Computed values

## orthorhombic GeSSe in Ima2
r2SCAN+D3(BJ) results
reciprocal of the direction-averaged inverse hole effective mass: 1.823 mₑ

## VPdSi in Pnma
MACE-MPA-0 (machine-learned potential) results
Hill-averaged shear modulus GH: 79.29 GPa
Hill-averaged Young's modulus: 208.2 GPa
Poisson's ratio (Voigt–Reuss–Hill average): 0.313
speed of sound (longitudinal, polycrystalline): 6.256 km s⁻¹
transverse elastic wave velocity in the polycrystal: 3.264 km s⁻¹
θD from elastic constants: 453.4 K

## trigonal AgIrS2 in P-3m1
HISS results
remark: without LO-TO splitting
highest-frequency Γ mode without LO–TO splitting: 351 cm⁻¹

## orthorhombic disodium sulfate in Cmcm
HSE06@PBE results
calculated smallest direct gap: 7.219 eV